Calculated properties

HISS run on Pb₂CaS₃ (P3̄m1, trigonal) finished: lowest zone-center optical phonon frequency (negative if imaginary) = 42.36 1/cm
rVV10 run on IrNb (Pmma, orthorhombic) finished: enthalpy of formation = -0.51 eV/atom